Calculated properties

[VASP (PBEsol, Makov-Payne)] threefold vacancy beside Nb and La in HfO2 at Δμ(O) = −3 eV (remark: Fermi level 2 eV below the conduction edge): formation energy = 1.95 eV